DFT results

Crystal  Space group  Case  Functional  Result
Pb3Sn2SeTe4  I4mm  +2.4% uniaxial strain along [100], other dimensions held  LDA  energy relative to the unstrained cell 4.664 meV/atom; uniaxial stress, positive in tension 1.976 GPa
gamma-TiCu  P4/nmm, #129  shear strain of +1.5% between the [100] and [001] directions  PET-OMAD-S (machine-learned potential)  energy relative to the unstrained cell 0.925 meV/atom; shear stress 1.418 GPa